First-principles data

DFT-r2SCAN gives Sr₄Cu₃In [Pmm2] an imaginary part of the interband dielectric function at 0.5 eV of 69, an imaginary part of the interband dielectric function at 0.75 eV of 45, an imaginary part of the interband dielectric function at 1 eV of 26, an imaginary part of the interband dielectric function at 1.25 eV of 19, an imaginary part of the interband dielectric function at 1.5 eV of 16 and an imaginary part of the interband dielectric function at 2 eV of 8.4.
DFT-r2SCAN gives BaAl₃Ge [I4mm] a smallest aluminum–aluminum separation d_min of 2.67 Å, a minimum aluminum–germanium bond distance d_min of 2.69 Å and a minimum barium–germanium bond distance d_min of 3.50 Å.
DFT-r2SCAN gives Ba₃Pt₄Ga₂ [C2/m] a V_zz(Ga) of 6.86 ×10²¹ V/m², a quadrupole asymmetry parameter for gallium of 0.11, an absolute value of the nuclear quadrupole coupling constant of gallium of 28.4 MHz and a highest zero-field quadrupole resonance frequency of the Ga nuclei of 14.2 MHz.
DFT-r2SCAN gives Eu₂YbNbO₆ [P2₁/c] a saturation magnetisation μ_0M_s of 1.11 T.
DFT-r2SCAN predicts that Ag₆GeO₄(SeO₄) [I4₁/amd] has a Bader partial charge averaged over Ag sites of 0.62 e, a Bader partial charge averaged over Ge sites of 2.40 e, a Bader partial charge averaged over Se sites of 2.91 e and a Bader partial charge averaged over O sites of -1.13 e.
r2SCAN+rVV10 gives CsRbHfSe₃ [C2/c] an E above hull of 36 meV atom⁻¹, an E_coh per atom of 4.29 eV atom⁻¹, a calculated density of 4.98 g/cm3 and a ΔH_f (incl. SOC) of -1.559 eV atom⁻¹.
DFT-r2SCAN predicts that Ca8AuP5 [I-4] has an energy separation ΔE to the next valence band of 0.00 eV.
r2SCAN+U predicts that AcCoIrO₆ [P312] has a mean atomic volume of 13.4 Å3/atom.